Computed values

We ran MEAM (force field) on monoclinic Co$_{5}$Pt (P2/m) and found that its bulk modulus is 211 GPa.

We ran PBE+D3(BJ) on TaSnS4 (P2/m) and found that its bulk modulus is 38 GPa.

When monoclinic Zr$_{5}$CN$_{4}$ (C2/m) is calculated with PET-OMAD-S (machine-learned potential), the bulk modulus is 233 GPa.

When tetragonal LaSnPb$_{2}$ (P4/mmm) is calculated with PET-OMat-S (machine-learned potential), the bulk modulus is 47 GPa.

We ran PBEsol on orthorhombic ordered Cd$_{0.25}$Mg$_{0.5}$Zn$_{0.25}$S$_{0.5}$Se$_{0.5}$ (Cmm2) and found that its bulk modulus is 58 GPa.

When rhombohedral ordered In$_{0.5}$Ga$_{0.5}$AlO$_{3}$ (R3) is calculated with PBE, the bulk modulus is 191 GPa.

When monoclinic NaY$_{2}$ScS$_{4}$ (C2/m) is calculated with PET-OMat-S (machine-learned potential), the bulk modulus is 73 GPa.

When orthorhombic ordered Ta$_{0.5}$Nb$_{0.5}$As$_{0.5}$P$_{0.5}$ (Pmm2) is calculated with PBE, the bulk modulus is 183 GPa.

We ran PET-MAD-S 1.6 (machine-learned potential) on Rb2CdI2Cl2 (I4/mmm) and found that its bulk modulus is 17 GPa.

When triclinic Na$_{8}$TiSiO$_{8}$ (P1) is calculated with SevenNet-0 (machine-learned potential), the bulk modulus is 51 GPa.

We ran PET-OMat-S (machine-learned potential) on ThCoSn (P-62m) and found that its bulk modulus is 108 GPa.

We ran SevenNet-l3i5 (machine-learned potential) on Mg3ZnS4 (Pm-3m) and found that its bulk modulus is 75 GPa.